Simulation summary

At the DFT (PBE) level, KClO3 [R3m] shows a net magnetic moment of 0.00 μB per atom. According to r2SCAN meta-GGA, SrHgO2 [Pnnm] has a net magnetic moment of 0.00 μB per atom. According to r2SCAN meta-GGA, GdCu2Si2 [I4/mmm] has a net magnetic moment of 0.00 μB per atom. According to r2SCAN+rVV10, monoclinic RbNiO2 [C2/m, monoclinic] (remark: the magnetic order is undecided) has a net magnetic moment of 0.00 μB per atom.